{"compound": "Si(111)/SiO2 interface (model A, ε = +5.0%) with Si hopping via O-Si⁴⁺-O around site 16 (θ(Si-O-Si) = 139°, 152°)", "method": "PET-MAD (a learned potential)", "formation energy E_f relative to the atom in bulk crystalline Si [eV]": 4.16, "migration energy [eV]": 0.797}
{"compound": "a-SiO2 model D with P hopping by the O-Si(IV)-O route around site 1 (Si-O-Si = 112° and 124°)", "method": "HSE06 (CP2K, on a learned potential's structure)", "formation energy E_f relative to the atom in bulk crystalline Si [eV]": 3.42, "migration energy [eV]": 2.46}